Simulation summary

formula	space group	theory	remark	net magnetic moment [μB/atom]
InHfPo	P4/nmm	r2SCAN+rVV10	-	0.00
RuRhBiO6	C2	r2SCAN+rVV10	-	0.00
SnAlMn	Cmcm	r²SCAN	-	0.00
BiGeRuO6	P312	r2SCAN+rVV10	-	0.00
Fe2W4Ge	Pnma	r²SCAN	-	0.00
ZrTi2Nb	P21/m	r²SCAN	-	0.00
Sn5ZnSr	C2/m	r²SCAN	-	0.00
Mn2Ga2C	P63/mmc	r²SCAN	the magnetic order is undecided	0.92
La2BaO4	P2/m	r²SCAN	-	0.00
NiB4N4	Pmm2	r²SCAN	the magnetic order is undecided	0.05
MoFe3O6	Pna2_1	r2SCAN+U	-	0.00
SnZr2O6	Pbcn	r2SCAN+rVV10	-	0.00
MoAu2S4	Pm	r2SCAN+rVV10	-	0.00
V5WO15	Cm	SCAN	the magnetic order is undecided	0.05
BeP2S6	Fdd2	r²SCAN	-	0.00
HgPt	P6/mmm	r²SCAN	-	0.00
ErEuCe3N5	R3m	r²SCAN	4f moments left out; the magnetic order is undecided	0.00
Mn3S4	Cmmm	r2SCAN+rVV10	-	0.00
Sn3Hf5Ba	Pmmm	r²SCAN	-	0.00
K3RuNb2O12B2	Ima2	r²SCAN	-	0.00
Mn4HTe2Br3	P222_1	r2SCAN+rVV10	-	0.00
LiTiO2	C2/m	GGA-PBEsol	-	0.00
FeSrSi2O6	Ama2	r2SCAN+U	-	0.00
MnTaNb2S6	P63/mcm	r2SCAN+rVV10	-	0.43
Cu2AgAsO4	I-42m	r2SCAN+rVV10	-	0.00
Ru3W	Pmm2	r²SCAN	-	0.00
CoCrErSi2	P4/mmm	r²SCAN	4f moments left out	0.00
AuPdGd2Se5	P1	r2SCAN+rVV10	the magnetic order is undecided	1.56
1T-TiTe2	P-3m1	rev-vdW-DF2	-	0.00
YSi2N3	Amm2	r²SCAN	-	0.00
SnSe3	P1	r2SCAN+rVV10	-	0.00
CrCuSrF6	P2_1	r2SCAN+U	the magnetic order is undecided	0.00